Computed values

Crystal  System  Theory  Remark  Lowest-formation-energy charge state with the Fermi level at the valence band edge of 4H-SiC [e]  Lowest-formation-energy charge state at the 4H-SiC conduction band minimum [e]
near-interface C interstitial in the nitrided SiO2/4H-SiC(11-20) stack  7.3 Å into 4H-SiC from interface 2, bonded to 1 C + 2 Si at charge +2 and to 1 C + 3 Si at charge -2  r2SCAN  one site in one model; shallow levels aren't counted  2  -2